DFT results

| formula | space group | method | remark | result |
|---|---|---|---|---|
| Ba2AuN | R-3m | r2SCAN+D4 | doubtful | m<sub>h</sub>* (harmonic average over directions) 0.523 mₑ |
| Y<sub>3</sub>ScRh<sub>4</sub>Te<sub>4</sub> | #215 | DFT (r2SCAN) | - | m<sub>h</sub>* (harmonic average over directions) 0.167 mₑ; formation energy referenced to the F-43m phases of ScRhTe and YRhTe 5.981 meV/atom |